We ran TASK on a film with its surfaces parallel to the (110) planes of Y8RuCu2 (about 10 Å thick (on the ordered crystal's own axes)) and found that its density of states within about 0.2 eV of the Fermi level is 0.898 states/eV per atom.

We ran TM on hexagonal Sc6MoAs2 [P-62m] and found that its density of states within about 0.2 eV of the Fermi level is 0.618 states/eV per atom.

We ran BEEF-vdW on tetragonal Pd4Au3Al (100) [I4/mmm] (10.2 Å film) and found that its density of states within about 0.2 eV of the Fermi level is 0.306 states/eV per atom.

When tetragonal Ag3Cu7 (101) [P4/mmm] (11.2 Å film) is calculated with vdW-DF2 (remark: doubtful), the density of states within about 0.2 eV of the Fermi level is 0.255 states/eV per atom.

When the (10-10) surface of Ti3Pd3Ge2Si [P-62m] (5.7 Å film) is calculated with AM05, the density of states within about 0.2 eV of the Fermi level is 1.103 states/eV per atom.

We ran r²SCAN+SOC on monoclinic InCu3Au4Sn4 (100) [C2/m] (19.9 Å film) and found that its density of states within about 0.2 eV of the Fermi level is 0.318 states/eV per atom.

When tetragonal IrPtNi3Al5 (110) [P4mm] (8.2 Å film) is calculated with DFT-PBEsol, the density of states within about 0.2 eV of the Fermi level is 0.450 states/eV per atom.

We ran DFT-r2SCAN on trigonal Pd2Ag7 [P-31m] (remark: doubtful) and found that its density of states within about 0.2 eV of the Fermi level is 0.320 states/eV per atom.